Calculated properties

Hf3SnS8 (No. 10), two-dimensional (2D) nanosheet, 1 layer by HSE06+D3(BJ) => conduction band minimum below the vacuum level 5.39 eV
Ca2ZnGa7 (P-4m2), neutral Ca vacancy, 30-atom cell, from the pure elements by LDA (remark: doubtful: it includes the strain energy of another functional's geometry) => ΔEf 2.95 eV